r2SCAN with HSE06 band edges gives Au_In in InAl7N8 (indium aluminum nitride) [Cm, No. 8] (chemically ordered alloy) (remark: such peaks were too low in GaN) an emission peak energy for radiative electron capture in charge state 0 of 1.80 eV.

r2SCAN+rVV10 with HSE06 band edges gives Ti_i in BiSbTe3 [P2/m, No. 10] (chemically ordered alloy) (remark: an unsure finite-size correction; a lower state may be missing; such peaks were too low in GaN; this method missed its lab check on levels) an emission peak energy for radiative electron capture in charge state +3 of 0.29 eV.

r2SCAN+rVV10 with HSE06 band edges gives Er_Mo in 2H-molybdenum ditelluride (remark: the carriers may be the host's own; such peaks were too low in GaN; this method missed its lab check on levels) an emission peak energy for radiative electron capture in charge state 0 of 0.66 eV.

r2SCAN+rVV10 with HSE06 band edges gives Sr on Al's site in Al4Sb3As [P-43m] (an ordered alloy) (remark: such peaks were too low in GaN; this method missed its lab check on levels) an emission peak energy for radiative electron capture in charge state 0 of 0.67 eV.

r2SCAN with HSE06 band edges predicts that Rh_Hf in t-hafnium dioxide (remark: such peaks were too low in GaN) has an emission peak energy for radiative electron capture in charge state 0 of 2.82 eV.

r2SCAN with HSE06 band edges predicts that Rh on Al's site in InAlP2 [P-4m2] (remark: a lower state may be missing; such peaks were too low in GaN) has a peak emission energy E_em for hole capture at charge -1 (if radiative) of 1.04 eV.

r2SCAN with HSE06 band edges gives Si_i in Zn4SeS3 [P-43m, No. 215] (chemically ordered alloy) (remark: a lower state may be missing; a charge may not be stable; such peaks were too low in GaN) an emission peak energy for radiative electron capture in charge state +1 of 1.07 eV.

r2SCAN with HSE06 band edges gives Rh_Sc in cubic scandium(III) oxide (Wyckoff 8a site, 6-fold coordinated by O, mean neighbour distance 2.12 Å) (remark: such peaks were too low in GaN) an emission peak energy for radiative electron capture in charge state +1 of 3.15 eV.

r2SCAN+rVV10 with HSE06 band edges gives Cr_Cd in Mg3CdTe4 (magnesium cadmium telluride) [P-43m, No. 215] (chemically ordered alloy) (remark: such peaks were too low in GaN; this method missed its lab check on levels) a peak emission energy E_em for hole capture at charge -1 (if radiative) of 1.62 eV.

r2SCAN with HSE06 band edges gives Pd_i in inverse spinel zinc orthostannate [P4122, No. 91] (remark: a lower state may be missing; an unsure finite-size correction; such peaks were too low in GaN) an emission peak energy for radiative electron capture in charge state +3 of 0.79 eV.

r2SCAN+rVV10 with HSE06 band edges gives Nb_Sb in α-antimony tritelluride (remark: an unsure finite-size correction; a charge may not be stable; such peaks were too low in GaN; this method missed its lab check on levels) an emission peak energy for radiative electron capture in charge state +1 of 0.20 eV.

r2SCAN with HSE06 band edges predicts that a vanadium dopant on an aluminum site in luzonite-type AlGa3As4 (chemically ordered alloy) (remark: such peaks were too low in GaN; this method missed its lab check on levels) has a peak emission energy E_em for hole capture at charge -1 (if radiative) of 1.33 eV.